Simulation summary

Q: What does a fit to the RPA's screening (on r²SCAN's bands) give for tetragonal AlPO$_{4}$ [I4$_{1}$, No. 80]?
A: The inverse screening length is 1.37 Å⁻¹.